DFT results

- product complex of the gas-phase ligand exchange Ir(acac)(cod) + SiH3N(CH3)2 → Ir(N(CH3)2)(cod) + SiH3OC(CH3)(CHC(CH3)(O)), singlet; acac: acetylacetonate, cod: 1,5-cyclooctadiene: ωB97X-D3(BJ) Ir-H Mayer bond order (longer additional bond between the two reactants) 0.36, total Hirshfeld charge on the first reactant's atoms 0.02 e